Au2I2P3Te [Pm, no. 6] | DFT (LDA) | density of states within about 0.4 eV of the Fermi level: 0.450 states/eV per atom
WMo [Cmmm], (010) surface, 9.0 Å film | EAM (force field) | surface energy: 2.36 J/m2
2H-tungsten(IV) selenide, neutral O interstitial, 24-atom host supercell | HSE06@PBE | computed widest gap near the Fermi level: 1.218 eV | computed gap between filled and empty levels: 1.218 eV [experimental value: undoped WSe2 (layer-type, P63/mmc): band gap 1.2 eV]
AlCo2Nb(110) surface [P4/mmm, no. 123], film thickness 3.9 Å | DFT-PBEsol | surface energy: 2.33 J/m2